Q: What does r2SCAN give for an O vacancy with added 2 H near the interface of orthorhombic Hf0.5Zr0.5O2(100) on amorphous SiO2 (5.9 Å into the orthorhombic Hf0.5Zr0.5O2 from interface 1) (remark: one site in one model; one charge is only metastable; a broken-symmetry spin state; the same calculation in HSE06 missed its lab check)?
A: The trap level E_t(-1/-2) referenced to E_V of orthorhombic Hf₀.₅Zr₀.₅O₂ is 4.49 eV and the trap level E_t(-2/-3) referenced to E_V of orthorhombic Hf₀.₅Zr₀.₅O₂ is 4.61 eV.